First-principles data

[r²SCAN on HSE06 geometries] bixbyite indium(III) oxide (space group Ia-3), zinc–fluorine complex (Zn(In)–F(i)), charge -1, spin 1/2, on the In site with 6 O at a mean 2.18 Å, about C1 symmetry, nucleus: In with 6 O at 2.11 to 2.24 Å, 3.53 Å from the atom with the most spin: C_Q(¹¹⁵In) = 121 MHz, N↑ − N↓ in the atom's Voronoi cell = -0.002 electrons